DFT results

a-TiSi2O6, one NO molecule, at one cell's bottleneck, in a ring of 3 Ti, 4 Si and 7 O atoms, centred 2.12 Å from the nearest atom of the undisturbed glass, closest contact O to O 2.47 Å, at the transition state; r²SCAN+rVV10 (remark: a learned potential made the glass; the search can miss sites where the gas takes an electron or reacts; the top is approximate, as no saddle converged); highest harmonic vibrational wavenumber of the guest in the rigid glass 1970 cm^-1; rigid-host harmonic frequency ω of guest mode 2 (in descending order of frequency) 290 cm^-1; 3rd highest guest harmonic frequency in the frozen-host approximation 230 cm^-1; 4th highest harmonic frequency from the guest-only partial Hessian 210 cm^-1; 5th highest harmonic frequency from the guest-only partial Hessian 130 cm^-1
a-MgSiO3, one H2O molecule, static, min.-energy site, 1 cell, d(center–nearest atom) = 2.4 Å in pristine glass, min. contact d(H···O) = 1.79 Å; r²SCAN+rVV10 (remark: a learned potential made the glass; for the intact gas, which may also react with the glass); 7th highest harmonic frequency from the guest-only partial Hessian 370 cm^-1; 8th highest harmonic frequency from the guest-only partial Hessian 250 cm^-1; 9th highest harmonic frequency from the guest-only partial Hessian 220 cm^-1
glassy SiO_x at x = 1.75 (Si40O70 structural model), one HF molecule, guest at the saddle point, in the migration bottleneck of one glass model, centred 2.72 Å from the nearest atom before gas insertion, tightest contact H to O 2.05 Å; r²SCAN+rVV10 (remark: the glass is a bond-switching model); highest harmonic vibrational wavenumber of the guest in the rigid glass 3970 cm^-1; rigid-host harmonic frequency ω of guest mode 2 (in descending order of frequency) 350 cm^-1; 3rd highest guest harmonic frequency in the frozen-host approximation 170 cm^-1; 4th highest harmonic frequency from the guest-only partial Hessian 80 cm^-1; 5th highest harmonic frequency from the guest-only partial Hessian 70 cm^-1
borophosphosilicate glass (Si28B6P4O75, B:P:Si = 3:2:14), one triplet O2 molecule, at one cell's bottleneck, in a ring of 5 Si, 3 B, 2 P and 10 O atoms, centred 2.05 Å from the nearest atom of the undisturbed glass, closest contact O to B 2.48 Å, at the transition state; r²SCAN+rVV10 (remark: the glass is a bond-switching model; the search can miss sites where the gas takes an electron or reacts); highest harmonic vibrational wavenumber of the guest in the rigid glass 1620 cm^-1; rigid-host harmonic frequency ω of guest mode 2 (in descending order of frequency) 280 cm^-1; 3rd highest guest harmonic frequency in the frozen-host approximation 220 cm^-1; 4th highest harmonic frequency from the guest-only partial Hessian 150 cm^-1; 5th highest harmonic frequency from the guest-only partial Hessian 130 cm^-1
a-GeO2, one H2O molecule, guest at the saddle point, in the migration bottleneck of one glass model, centred 2.01 Å from the nearest atom before gas insertion, tightest contact H to O 1.93 Å; r²SCAN+rVV10 (remark: a learned potential made the glass; one of the path's saddles is unconfirmed, so the barrier may be too low; a lower path may be missing); 7th highest harmonic frequency from the guest-only partial Hessian 230 cm^-1; 8th highest harmonic frequency from the guest-only partial Hessian 210 cm^-1
amorphous Na2Si2O5, one Ar atom, at one cell's bottleneck, in a ring of 3 Na, 3 Si and 6 O atoms, centred 1.04 Å from the nearest atom of the undisturbed glass, closest contact Ar to Na 2.58 Å, at the transition state; r²SCAN+rVV10 (remark: a learned potential made the glass; bonds of the glass change); highest harmonic vibrational wavenumber of the guest in the rigid glass 220 cm^-1; rigid-host harmonic frequency ω of guest mode 2 (in descending order of frequency) 180 cm^-1
a-GeS2, one N2 molecule, static, min.-energy site, 1 cell, d(center–nearest atom) = 3.79 Å in pristine glass, min. contact d(N···S) = 3.41 Å; r²SCAN+rVV10 (remark: a learned potential made the glass); highest harmonic vibrational wavenumber of the guest in the rigid glass 2490 cm^-1; rigid-host harmonic frequency ω of guest mode 2 (in descending order of frequency) 100 cm^-1; 3rd highest guest harmonic frequency in the frozen-host approximation 80 cm^-1; 4th highest harmonic frequency from the guest-only partial Hessian 60 cm^-1; 5th highest harmonic frequency from the guest-only partial Hessian 50 cm^-1; 6th highest harmonic frequency from the guest-only partial Hessian 40 cm^-1
a-GeSe2, one CO2 molecule, guest at the saddle point, in the migration bottleneck of one glass model, centred 1.75 Å from the nearest atom before gas insertion, tightest contact C to Se 2.99 Å; r²SCAN+rVV10 (remark: a learned potential made the glass; counted from a lower form of the glass); 7th highest harmonic frequency from the guest-only partial Hessian 130 cm^-1; 8th highest harmonic frequency from the guest-only partial Hessian 120 cm^-1